DFT results

rutile GeO2 [P4_2/mnm], B at an interstitial site (B_{i}), charge state +3 | PBEsol | d(B–O) for the 4 closest O atoms: 1.49 angstrom | k_stretch(B–O) for the 4 nearest O atoms: 10.0 eV/Å²